{"formula": "Nb2WCrN2", "sg": "#99", "case": "v_Nb^0 (site 2 of 2), supercell size: 24 atoms, reference: pure elements", "xc": "PBE", "formation enthalpy [eV]": 3.08}
{"formula": "GaAlSb2", "sg": "R3m", "case": "neutral Sb vacancy (next to 1 Al and 3 Ga), 28-atom cell, from the pure elements", "xc": "PBE", "remark": "doubtful", "formation enthalpy [eV]": 2.80}
{"formula": "Cs2PtCl3F3", "sg": "#42", "case": "v_Cl^0 (site 2 of 2), supercell size: 36 atoms, reference: pure elements", "xc": "PBEsol", "formation enthalpy [eV]": 2.12}
{"formula": "InAlO3", "sg": "#194", "case": "v_Al^0, supercell size: 30 atoms, reference: pure elements", "xc": "LDA", "remark": "doubtful: it includes the strain energy of another functional's geometry", "formation enthalpy [eV]": 12.33}
{"formula": "GST124", "case": "v_Sb^0 (site 2 of 2) in a sheet, supercell size: 28 atoms, reference: pure elements", "xc": "PBE", "formation enthalpy [eV]": 1.52}
{"formula": "shcherbinaite (vanadium(V) oxide)", "case": "Va_V^0, 28-atom supercell, V-rich conditions", "xc": "LDA", "remark": "doubtful: it includes the strain energy of another functional's geometry", "formation enthalpy [eV]": 12.43}
{"formula": "SnGe3", "sg": "P3m1", "case": "neutral Ge vacancy (next to 4 Ge), 36-atom cell, Ge-rich", "xc": "PBE", "formation enthalpy [eV]": 1.07}
{"formula": "WMoSTe3", "sg": "#156", "case": "S_Te^0 (site 1 of 3), biaxially strained by +2.4% in the (0001) plane (ordered-cell indices), supercell of 24 atoms, chemical potentials of the pure elements", "xc": "TPSS", "remark": "doubtful: it includes the strain energy of another functional's geometry", "formation enthalpy [eV]": -0.92}